Simulation summary

According to r²SCAN, PdPt2Cu9 in P4/mmm has an imaginary part of the interband dielectric function at 0.5 eV of 12, an imaginary part of the interband dielectric function at 0.75 eV of 13, an imaginary part of the interband dielectric function at 1 eV of 26, an imaginary part of the interband dielectric function at 1.25 eV of 29, an imaginary part of the interband dielectric function at 1.5 eV of 24 and an imaginary part of the interband dielectric function at 2 eV of 17.
At the r²SCAN level, YNi2Sn in Fm-3m shows an imaginary part of the interband dielectric function at 0.5 eV of 48, an imaginary part of the interband dielectric function at 0.75 eV of 36, an imaginary part of the interband dielectric function at 1 eV of 26, an imaginary part of the interband dielectric function at 1.25 eV of 21, an imaginary part of the interband dielectric function at 1.5 eV of 21 and an imaginary part of the interband dielectric function at 2 eV of 15.
At the r²SCAN level, Ti5P3O in P63/mcm shows an imaginary part of the interband dielectric function at 0.5 eV of 71, an imaginary part of the interband dielectric function at 0.75 eV of 53, an imaginary part of the interband dielectric function at 1 eV of 49, an imaginary part of the interband dielectric function at 1.25 eV of 42, an imaginary part of the interband dielectric function at 1.5 eV of 34 and an imaginary part of the interband dielectric function at 2 eV of 18.
At the r²SCAN level, YPdPtAl in P-3m1 shows an imaginary part of the interband dielectric function at 0.5 eV of 99, an imaginary part of the interband dielectric function at 0.75 eV of 50, an imaginary part of the interband dielectric function at 1 eV of 28, an imaginary part of the interband dielectric function at 1.25 eV of 17, an imaginary part of the interband dielectric function at 1.5 eV of 15 and an imaginary part of the interband dielectric function at 2 eV of 8.5.